{"formula": "D023 hafnium trialuminide", "sg": "I4/mmm", "case": "+1.5% biaxial strain in the (100) plane", "xc": "PBE", "density of states N(E) averaged over approximately EF ± 0.2 eV [states/eV per atom]": 0.286, "ΔE vs. the undeformed cell [meV atom⁻¹]": 5.241, "avg. in-plane stress (+ = tension) [GPa]": 3.185}
{"formula": "germanium carbide (GeC)", "case": "2D form, +1.6% uniaxial strain along a shortest lattice vector, other dimensions held", "xc": "MS2", "EA [eV]": 2.70}